DFT results

dimerized Si(100)-(2×1) with one terminal Si-F bond per dimer atom, etch step F2(g) → F (on a further Si and a further Si) + F (on a further Si), with the surface's Si-Si parted (the first reaction of F2 near the C-Si back bond of (*Si)CF3; once the site has reacted with 2 F2; C in place of the reacting Si atom), simulation cell of 1.18 nm²
functional: HSE06-D3(BJ)//r²SCAN+rVV10
remark: not checked against measurements
adsorption energy E_ads before reaction (negative = exothermic): -0.05 eV
relative energy of the product (separated reactants = 0): -5.35 eV

a-InGaZnO (In:Ga:Zn = 1:3:6), O atom (bonded to 4 Zn; 3.01 Å from the defect) at an O vacancy holding one H (charge -1; as H on metal; the missing O was bonded to 1 In, 1 Ga and 2 Zn; nearest metals Ga at 1.9 Å, Zn at 2.0 Å, Zn at 2.3 Å, In at 2.9 Å and Zn at 3.5 Å)
functional: LAK on r²SCAN geometries
remark: such values missed their lab check; a learned potential made the glass; it may ionize in a larger cell; metals trap two of the electrons, and in HSE06 such forms are almost never as stable as charge +1
nuclear quadrupole coupling constant C_Q of ¹⁷O: 1.09 MHz

Zr:HfO2 in the antipolar Pbca phase, 50 cation% Zr, σ = 0, single SQS configuration, Hf16Zr16O64
functional: DFT (LDA)
calculated electronic band gap (counting any defect levels): 3.99 eV

the reaction W(OH)Cl4* → WOCl4* + H* on Si-terminated tetragonal WSi2(112)
functional: harmonic transition-state theory on rev-vdW-DF2
remark: this method missed its lab check on barriers; the surface itself rearranges; only an estimate, as no saddle converged
log₁₀ of the forward rate constant k_f (s⁻¹) at 200 °C: 5.7
log₁₀ of the forward rate constant k_f (s⁻¹) at 300 °C: 7.0
log₁₀ of the forward rate constant k_f (s⁻¹) at 400 °C: 7.9

H2* + Cl* → HCl* + H* on an Al-terminated Al3Ti(110) slab
functional: rev-vdW-DF2
remark: this method missed its lab check; DFT didn't follow the whole path
activation barrier with respect to the separately adsorbed reactants: 1.28 eV

atomic N on C-precovered Ir(111) (3.9 C/nm²), in-plane cell area 1.03 nm²
functional: r²SCAN+rVV10//rev-vdW-DF2
remark: the same calculation in rev-vdW-DF2 missed its lab check on clean surfaces; the search may have missed a lower arrangement of the layer
formation energy referenced to gas-phase NH3 and H2: 1.14 eV
ΔE_ads relative to the clean surface (positive = weaker adsorption): 0.62 eV

amorphous Al2O3 surface with an OH density of 7.2 nm⁻², reaction Mo(cht)(CO)3 → Mo(cht)(CO)2* + CO (Mo(cht)(CO)3 = tricarbonyl(cycloheptatriene)molybdenum) at a full inhibitor layer of acetylacetone (enol) (bound by Hacac + OH* → C5H7O2* + H2O; 3.6 per nm²), less one molecule per cell,, at a gas pressure of 10 Pa, in a 1.11 nm² simulation cell
functional: transition-state theory on HSE06-D3(BJ)//r²SCAN+rVV10
remark: not checked against measurements; a lower path may exist; an unconfirmed saddle; one patch of a glass that a learned potential made; the slab has a lower form; with estimated vibrations
activation energy for reaction out of the adsorbed state from the Arrhenius equation at 250 °C: 2.91 eV
lg(k/s⁻¹) for the reaction starting from the adsorbed state, 250 °C: -16.2
decadic logarithm of the reverse reaction rate constant, k in s⁻¹, at 250 °C: 9.5
log10 of the reactive sticking probability at 250 °C: -28.1

the aqueous conversion of [Ga(HO2)3(H2O)2] (trigonal bipyramidal, singlet, ligand bound by 3 O, protonated at O ×3) to [Ga(HO2)3(H2O)3] (octahedral, singlet, ligand bound by 3 O, protonated at O ×3), balanced by liquid water; ligand, in any protonation state: peroxide
functional: PBE0-D3(BJ)/SMD//B3LYP-D4 with no outer waters
remark: not checked against measurements
standard free energy change ΔG° at 25 °C: 18.8 kJ mol⁻¹

Si dopant on the Hf site at the 180° (110) domain wall in orthorhombic Pca2_1 Hf0.5Zr0.5O2, with the tetragonal pattern reversed and the polar layers in register, cations ordered in planes that alternate along c, charge 0, defect at (0.5, 0.5, 0) of the non-polar parent's cell, one defect per 74 Å² of wall, wall moving with oxygen crossing the cation plane
functional: PBEsol on r²SCAN+rVV10 geometries
remark: not checked against measurements; depends on the cell's width
activation energy for motion of an equal area of pristine domain wall: 0.256 eV

amorphous In-Ga-Zn oxide (In:Ga:Zn = 1:2:1), In atom (bonded to 5 O; 2.66 Å from the defect) at interstitial H (charge -1; as a hydroxyl; nearest metals Ga at 2.5 Å, Ga at 2.6 Å, Ga at 2.6 Å, In at 2.7 Å and Ga at 3.4 Å)
functional: LAK on r²SCAN geometries
remark: such values missed their lab check, which had only other elements; a learned potential made the glass; metals trap two of the electrons, and in HSE06 such forms are almost never as stable as charge +1; includes a lasting rearrangement of the glass; the sign means little, as η is near 1
C_Q(¹¹⁵In): -140 MHz

reaction RuCl2(CO)3* + AlCl2* → RuCl(CO)3* + AlCl3* on the Al-terminated RuAl(100) surface
functional: optB88-vdW//rev-vdW-DF2
remark: the same calculation in rev-vdW-DF2 missed its lab check; no saddle, as the path falls straight to the products
energy of the highest point on the proposed path relative to the reactants adsorbed separately: 0.07 eV

bare Cu(111), one impact of a neutral 5 eV F atom, incident along the normal, aimed at a point 0.1 Å from the highest Cu atom, on a line that passes 0.10 Å from Cu at the top and 1.36 Å from Cu 2.1 Å below the top, slab at 0 K, at the moment of the greatest force on the projectile
functional: RPBE on r²SCAN geometries
remark: not checked against measurements; one trajectory, not a mean
potential energy with respect to the substrate at rest and the projectile at infinite separation: 4.07 eV

clean TiN (100) facet, inhibitor layer of 3-hexyne (bound by hexyne → C6H9* + ½ H2), A = 1.78 nm² per cell
functional: optB88-vdW//r²SCAN+rVV10
remark: r2SCAN+rVV10 missed its lab check on layers' densities and losses; its electronic state is in doubt
incremental reaction energy per molecule from 0 to 0.6 molecules per nm²: -0.86 eV
incremental reaction energy per molecule from 0.6 to 1.1 molecules per nm²: -1.01 eV
incremental reaction energy per molecule from 1.1 to 1.7 molecules per nm²: -1.11 eV
incremental reaction energy per molecule from 1.7 to 2.2 molecules per nm²: -0.99 eV
incremental reaction energy per molecule from 2.2 to 2.8 molecules per nm²: -0.49 eV
incremental reaction energy per molecule from 2.8 to 3.4 molecules per nm²: 0.24 eV

gas-phase reaction SiMe3(NHiPr) → SiHMe3 + HN=CMe2
functional: ωB97M(2)//PBE0-D3(BJ)
remark: not checked against measurements
enthalpy of reaction at 298 K: 135.9 kJ mol⁻¹

Ru (P63/mmc), slip by 1/3[-1-123] on (11-22)
functional: DFT-r2SCAN
remark: not checked against measurements
unstable stacking energy, atoms relaxed laterally as well as along the fault normal: 2232 mJ/m²
position of the unstable stacking fault as a fraction of the slip vector (normal and lateral relaxation): 0.71

Hf0.5Zr0.5O2 in the tetragonal P42/nmc phase, in-plane cell vectors of the polar phase's (101) plane scaled by 0% biaxial strain, own orientation of lowest energy, one special quasi-random Hf16Zr16O64 cell
functional: r²SCAN+rVV10
remark: not checked against measurements
shortest edge length of the pseudo-cubic unit cell: 5.040 Å
median of the three pseudocubic lattice parameters: 5.072 Å
longest pseudocubic lattice constant: 5.199 Å

MeNH2 adsorbed on hydroxylated monoclinic HfO2(-111), with 2.3 terminal OH and 2.3 bridging OH per nm², not dissociated, surface concentration 0.76E14 cm-2
functional: RPA@PBEsol//r²SCAN+rVV10
remark: not checked against measurements
adsorption energy (negative if bound): -1.49 eV

clean Si(001)-2×1, reaction Si2H6(g) → Si2H5* + H* (dissociative adsorption; Si2H5 goes to the C atom and H to the Si atom) at the two atoms of one dimer (bare Si and bare C), 2.36 nm² cell
functional: r²SCAN+rVV10
d(Si-C) of the new bond, product: 1.89 Å
d(H-Si) of the new bond, product: 1.49 Å

Al in place of Hf at the 180° domain wall on (010) in polar orthorhombic (Pca21) HfO2, with the tetragonal pattern reversed and the polar layers in register, which is locally Pbca, at +1% biaxial strain across the polar axis, charge -1, defect at (0, 0, 0) of the non-polar parent's cell, one defect per 53 Å² of wall
functional: r²SCAN on r²SCAN+rVV10 geometries
remark: not checked against measurements; uncorrected for its images' field, which can attract the wall
domain-wall binding energy of the defect (positive = bound): 0.001 eV
absolute value of the defect energy difference between the two domains: 0.000 eV

gaseous InH
functional: PBE0-D3(BJ)
μ: 0.80 D
E_HOMO: -5.70 eV
calculated ΔE_HOMO-LUMO: 3.95 eV
zero-point vibrational energy: 8.7 kJ mol⁻¹
molar entropy under standard conditions of pressure, 298 K: 208 J/(mol K)
harmonic IR peak position of the most intense band: 1454 1/cm

amorphous SiO2 surface with an OH density of 4.1 nm⁻², etch step (*O)SiF3 + HF(g) + HF(g) → *OH + HF(g) + SiF4(g) (HF breaking the last Si-O back bond, with a second HF as the proton's relay; once the site has reacted with 2 HF), one Si at the site coordinated before the step to F at 1.57, 1.57 and 1.57 Å and O at 1.59 Å, 1.45 nm² simulation cell
functional: transition-state theory on rev-vdW-DF2//r²SCAN+rVV10
remark: r2SCAN+rVV10 missed its lab check on barriers; a higher saddle may lie on the way; a lower path may exist; one patch of a glass that a learned potential made; one site of one small amorphous model; the surface is metastable, as it has a lower form
log10 of the kinetic constant in s⁻¹ for the adsorbed molecule passing over the barrier at 25 °C: -10.3
log10 of the kinetic constant in s⁻¹ for the adsorbed molecule passing over the barrier at 250 °C: -1.0
log10 of the kinetic constant in s⁻¹ for the adsorbed molecule passing over the barrier at 600 °C: 4.0

Si0.5Ge0.5(100)-(2×1) bearing one H on each dimer atom, following adsorption of 4.9 HCl per square nanometre, surface area of 1.23 nm² per cell
functional: r²SCAN+rVV10
remark: a rebuilt layer, which a real surface needn't reach; one random arrangement of the alloy
back bonds broken per computational cell: 9

wurtzite Al0.75Sc0.25N with O on 6.25% of the anion sites and compensating vacancies on 2.08% of the cation sites, (0001) film at -2% biaxial strain, one quasi-random Al35Sc12N45O3 cell
functional: r²SCAN+rVV10
Q_Bader(Al), mean: 2.50 e
Q_Bader(Sc), mean: 1.89 e
Q_Bader(N), mean: -2.34 e
Q_Bader(O), mean: -1.59 e

lutetium-doped HfO2, monoclinic P21/c polymorph, 12.5% cation-site substitution, 3.12% of O sites vacant as compensation, σ = 0, single SQS configuration, Hf28Lu4O62
functional: HSE06 on r²SCAN+rVV10 geometries
remark: not checked against measurements
highest occupied level relative to that of the polar Pca2_1 phase, aligned at the anions: -0.03 eV
conduction band edge relative to that of the polar Pca21 phase, with levels aligned at the anions: -0.21 eV